CF4 adsorbate on non-crystalline HfO2 with an areal density of 6.7 OH groups per nm², not dissociated, surface concentration 0.84E14 cm-2 | r²SCAN+rVV10 (remark: one small patch, and a learned potential made the glass) | shortest F-Hf bond length between adsorbate and surface 2.94 angstrom | largest change in carbon-fluorine bond length on adsorption 0.008 angstrom
reaction Co(iPr-amd)2* → Co(CH3CH(CH2)NC(CH3)NCH(CH3)CH3)(iPr-amd)* + H* on Al/Co-terminated CoAl(110), iPr-amd: N,N'-diisopropylacetamidinate | rev-vdW-DF2 (remark: this method missed its lab check) | transition-state energy relative to the gas-phase reactant -2.28 eV
amorphous In-Ga-Zn oxide (In:Ga:Zn = 5:1:3), Zn atom (bonded to 5 O; 3.97 Å from the defect) at an O vacancy holding one H (charge +1; as H on metal; the missing O was bonded to 1 Ga and 2 Zn; nearest metals Ga at 1.9 Å, Zn at 2.0 Å, Zn at 2.3 Å, In at 3.0 Å and Ga at 3.4 Å) | r2SCAN (remark: such values missed their lab check; a learned potential made the glass) | ⁶⁷Zn NQCC (C_Q) 19.0 MHz | quadrupolar asymmetry parameter η_Q 0.46
TiRuSi in Pnma, r2SCAN structure, axes b < a < c | r2SCAN | ρ₀λ product along a (constant mean free path approximation) 80.8 ×10⁻¹⁶ Ω m² | ρ₀λ product along b (constant mean free path approximation) 53.6 ×10⁻¹⁶ Ω m² | resistivity–mean free path product for transport along c, constant-λ approximation 55.2 ×10⁻¹⁶ Ω m² | ρλ product (constant mean free path, from the direction-averaged conductivity) 61.0 ×10⁻¹⁶ Ω m²
gas-phase reaction GaCl2(OCH2CF3) → GaCl2 + OCH2CF3 | a collision-limit estimate on r²SCAN-D4//PBE0-D3(BJ) (remark: not checked against measurements) | log10 k_∞ (s⁻¹), upper bound, 200 °C -18.3 | log10 k_∞ (s⁻¹), upper bound, 300 °C -11.6 | log10 k_∞ (s⁻¹), upper bound, 400 °C -6.9
reaction BOCl(g) + e⁻ → BCl(g) + O⁻(g) | ωB97M-V//ωB97X-D3(BJ) (remark: not checked against measurements) | thermodynamic threshold (T = 0 K) 6.72 eV
wurtzite gallium nitride, (V_Ga–Mg_Ga) defect complex, charge -1, spin 3/2, about C1 symmetry, nucleus: Mg with 4 N at 2.01 to 2.06 Å, part of the defect, 2.01 Å from the atom with the most spin | DD-PBE0 on HSE06 geometries (remark: the isotropic part lacks core polarization) | ²⁵Mg isotropic hyperfine coupling constant 1.20 MHz | axial component b of the ²⁵Mg hyperfine tensor (A_∥ = A_iso + 2b) -0.14 MHz
clean Mo(110), dicarbonyl(methylcyclopentadienyl)(nitrosyl)molybdenum adsorbed on a full inhibitor layer of acetic acid (bound by AcOH → C2H3O* + O* + ½ H2; 3.9 per nm²), less one molecule per cell,, supercell area of 1.54 nm² | optB88-vdW//r²SCAN+rVV10 (remark: not checked against measurements) | molecular adsorption energy, E(surface + molecule) − E(surface) − E(molecule) -2.35 eV
adsorbate-free Cu(111) against model SiOCH (methylated a-SiO2, 2.8 Si-bound CH3 and 1.4 OH per square nanometre), initial uptake of HfCl4 after the inhibitor bis(dimethylamino)dimethylsilane (100 Pa; a full layer wherever it stays), precursor pressure at the surface 10 Pa | transition-state theory on optB88-vdW//r²SCAN+rVV10 (no better than guessing on published processes) (remark: r2SCAN+rVV10 missed its lab check on sticking probabilities; first steps on ideal surfaces, not a film's selectivity; one patch of a glass that a learned potential made; the limits are for a further step that takes 1 s or no time; the slab may have a lower form; this approach missed its lab check on selectivity) | lower bound on the uptake rate on Cu(111) relative to that on SiOCH at 150 °C, as log10 -3.8 | lower bound on the uptake rate on Cu(111) relative to that on SiOCH at 250 °C, as log10 -5.4 | lower bound on the uptake rate on Cu(111) relative to that on SiOCH at 350 °C, as log10 -6.5 | upper bound for the uptake rate on Cu(111) relative to that on SiOCH, as log10, at 150 °C 4.3 | upper bound for the uptake rate on Cu(111) relative to that on SiOCH, as log10, at 250 °C 4.2 | upper bound for the uptake rate on Cu(111) relative to that on SiOCH, as log10, at 350 °C 4.1
Al,Ga-codoped polar orthorhombic (Pca2_1) ZrO2 with Al on 3.12% and Ga on 3.12% of the cation sites and compensating vacancies on 1.56% of the O sites, zero stress, single Zr30AlGaO63 SQS, single domain, axis 1 ∥ long axis, axis 3 ∥ P (fluorite reference) | HSE06 (remark: not checked against measurements) | elastic tensor component C44 70 GPa | elastic tensor component C55 51 GPa | elastic tensor component C66 88 GPa
amorphous InGaZnO4 (cooled at 3 K/ps), Zn atom (bonded to 5 O at 1.97 to 2.13 Å), defect-free, quenched sample 4 | r²SCAN with semicore states (remark: such values missed their lab check; a learned potential made the glass; the sign means little, as η is near 1) | ⁶⁷Zn NQCC (C_Q) 13.0 MHz
amorphous SiO2 with 4.1 OH/nm², reaction O-H* + Mo(C6H6)2 → O-Mo(C6H6)(C6H6·H)* at a full inhibitor layer of bis(dimethylamino)dimethylsilane (bound by SiMe2(NMe2)2 + H* → SiC4H12N* + C2H7N; 2.1 per nm²), supercell area of 1.45 nm² | r²SCAN+rVV10 (remark: one patch of a glass that a learned potential made; the slab has a lower form) | Bader charge of the reacting O atom at the transition state -1.50 e | Bader charge of the reacting H atom at the transition state 0.41 e | Bader charge of the reacting Mo atom at the transition state 1.28 e | Bader charge of the reacting C atom at the transition state -0.32 e
rutile SnO2 in P42/mnm, vacancy of O, charge 0 | r2SCAN (remark: the vacancy's electrons may be shared out unevenly) | mean net Bader charge of 2 tin atoms located 2.0 Å from the center of the defect (algebraically lower of 2 site types there) 2.12 e | Bader charge on a single Sn atom at 2.0 Å from the defect centre, the higher of 2 distinct values there 2.22 e | Bader partial charge q on one oxygen atom lying 2.6 Å from the defect center -1.26 e | average Bader charge of 8 O atoms 2.9 Å from the defect center -1.28 e | average Bader charge of 2 O atoms 3.2 Å from the defect center -1.28 e | average Bader charge of 2 O atoms 3.5 Å from the defect center -1.29 e
an isolated pair of neutral Ga and Os atoms, lowest electronic state found, relative to the separate atoms | scalar-relativistic MP2 (remark: not checked against measurements; lacks spin-orbit coupling, which matters here) | interaction potential at an internuclear distance of 2.2 Å -1.903 eV
clean W(110), bis(cyclopentadienyl)dimethylhafnium adsorbed on a full inhibitor layer of acetylacetone (enol) (bound by Hacac → C5H7O2* + ½ H2; 2.7 per nm²), supercell area of 1.48 nm² | transition-state theory on optB88-vdW//r²SCAN+rVV10 (remark: not checked against measurements; with estimated vibrations) | Arrhenius E_des for intact molecular desorption at 250 °C 0.68 eV | decadic logarithm of the molecular desorption rate constant in s⁻¹ at 150 °C 9.6 | decadic logarithm of the molecular desorption rate constant in s⁻¹ at 250 °C 11.2 | decadic logarithm of the molecular desorption rate constant in s⁻¹ at 350 °C 12.2
Ga-Zn-O in the amorphous phase (Ga:Zn at. ratio 1:2), O atom (neighbours Ga at 1.87 Å (which has 3 O), Zn at 1.94 Å (4 O), Zn at 1.98 Å (4 O), Zn at 2.21 Å (4 O); 3.04 Å from the defect) at an O vacancy (charge +1; the missing O was bonded to 2 Ga and 1 Zn; nearest metals Ga at 1.7 Å, Zn at 1.9 Å, Zn at 2.5 Å, Ga at 3.2 Å and Zn at 3.6 Å) | HSE06 on r²SCAN geometries (remark: not checked against measurements; a learned potential made the glass; this form is never the stable one in HSE06) | isotropic ¹⁷O hyperfine constant a_iso -41.8 MHz | ¹⁷O hyperfine coupling A_xx (smallest-magnitude principal value) -31.3 MHz | principal ¹⁷O HFCC (middle in magnitude) -31.6 MHz | oxygen-17 principal hyperfine parameter A of largest magnitude -62.5 MHz